Simulation summary

With optB88-vdW, we obtain for CoTi2 (space group Fm-3m, #225) a density of states within about 0.2 eV of the Fermi level of 0.988 states/eV per atom, a mean Fermi velocity of 2.985 10⁵ m/s, a shear modulus (Hill average) of 13.32 GPa, a Young's modulus (Hill average) of 38.73 GPa, an elastic constant C11 of 224.7 GPa and an elastic constant C12 of 95.99 GPa. With WC, we obtain for CoPdNi2 (space group I4/mmm) a density of states within about 0.2 eV of the Fermi level of 1.333 states/eV per atom, a mean Fermi velocity of 2.534 10⁵ m/s, a spin polarisation near the Fermi level of -75.31 % and a largest spin moment on one atom of 1.898 μB. With LAK, we obtain for Zr3Nb2C5 (space group I4/mmm, #139) a density of states within about 0.2 eV of the Fermi level of 0.262 states/eV per atom. With DFT (PBEsol), we obtain for a two-dimensional crystal of TiSSe (remark: doubtful) a density of states within about 0.2 eV of the Fermi level of 0.190 states/eV per atom. With LDA (VWN), we obtain for CuAl3 (space group R-3m, #166) (remark: doubtful) a density of states within about 0.2 eV of the Fermi level of 0.414 states/eV per atom and a mean Fermi velocity of 9.259 10⁵ m/s. With BLYP, we obtain for Ti2NbN3 (space group P-3m1, #164) (-0.75% uniaxial strain along [0001]) a density of states within about 0.2 eV of the Fermi level of 0.492 states/eV per atom, an energy relative to the unstrained cell of 0.621 meV/atom and a uniaxial stress, positive in tension of -2.409 GPa. With r2SCAN meta-GGA, we obtain for Hf4TiC2N3 (space group R3m, #160) (-1.5% uniaxial strain along [0001]) a density of states within about 0.2 eV of the Fermi level of 0.241 states/eV per atom, an energy relative to the unstrained cell of 3.687 meV/atom and a uniaxial stress, positive in tension of -6.812 GPa. With r2SCAN+rVV10, we obtain for Ge2SbGaTe5 (space group P3m1) (+3% biaxial strain in the (0001) plane) (remark: doubtful) a density of states within about 0.2 eV of the Fermi level of 0.147 states/eV per atom. With DFT (PBEsol), we obtain for CsCl-type osmium monosilicide (remark: doubtful) a density of states within about 0.2 eV of the Fermi level of 0.160 states/eV per atom. Calculations on AuGaO2 (space group R3m) with rev-vdW-DF2 (remark: doubtful) yield a density of states within about 0.2 eV of the Fermi level of 0.311 states/eV per atom. With r2SCAN meta-GGA, we obtain for Au4NBr (space group I-4m2, #119) (on the lattice of Au4NCl) a density of states within about 0.2 eV of the Fermi level of 0.147 states/eV per atom. With TPSS, we obtain for TaNbC2 (space group R-3m) a density of states within about 0.2 eV of the Fermi level of 0.345 states/eV per atom and a mean Fermi velocity of 7.421 10⁵ m/s.